DFT results

revTPSS run on sulvanite-type Cu3TaS4 finished: orientationally averaged effective hole mass (harmonic average) = 0.808 m₀